Compound & Space group & Case & Method & Isotropic HFCC for ¹³C [MHz] & Dipolar ¹³C hyperfine coupling constant T (A∥ = a_iso + 2T) [MHz] & Voronoi spin population of the atom [electrons] \\
\hline
3C-SiC & F-43m & Si on C's site, 3C polytype, charge +1, spin 1/2, about Cs symmetry, nucleus: C with 4 Si at 1.85 to 1.90 Å, 3.18 Å from the atom with the most spin & DD-PBE0 on HSE06 geometries & 8.04 & 6.48 & 0.058 \\
diamond (carbon) & - & substitutional oxygen dopant complexed with a substitutional magnesium dopant, charge -1, spin 1/2, about Cs symmetry, nucleus: C with 4 C at 1.53 to 1.55 Å, 2.34 Å from the atom with the most spin & DD-PBE0 on HSE06 geometries & 26.1 & 3.04 & 0.025 \\